Computed values

MS-PBEl predicts that rhombohedral C4 Pb5 Si1 in R3m (remark: doubtful: it includes the strain energy of another functional's geometry) has a formation energy of 0.82 eV/atom. AM05 gives W2AlInSe8 in Cm a formation energy of -0.35 eV/atom. MACE-MPA-0 (machine-learned potential) predicts that tetragonal Er1 In5 Rh1 in P4/mmm has a formation energy of -0.41 eV/atom. r2SCAN+D3(BJ)-ATM predicts that orthorhombic ordered In₀.₈₇₅Al₀.₁₂₅Sb in Amm2 (remark: doubtful: it includes the strain energy of another functional's geometry) has a formation energy of -0.21 eV/atom.